Calculated properties

Within LAK + Landauer transport, the (50-51) twin boundary in WC-type TaN (remark: the same calculation in r2SCAN missed its lab check on pure metals' clean boundaries; a lower structure may exist; sensitive to the cell, as the crystal has few channels) is found to have a resistance-area product of 94.4 fΩ m², an electron reflection coefficient R (mean) of 73.0 % and a conductance per area from the Landauer formula of 0.007725 ×10¹⁵ S/m².
the Ir(111)/TiSi(010) interface (fcc/FeB structure) (listed bottom to top, common cell with 15:3 surface unit cells, peak strain 1.3%, successive crystals' close-packed directions rotated 8°) was studied in PBEsol + spin-orbit coupling + Landauer transport (remark: the same calculation in r2SCAN missed its lab check on sharp joins of pure metals; an idealized interface), where its resistance-area product equals 4.39 fΩ m², its average electron reflection coefficient, incident from the bottom Ir equals 91.7 %, its mean electron reflection probability, upper TiSi side equals 40.8 % and its conductance per area from the Landauer formula equals 0.1509 ×10¹⁵ S/m².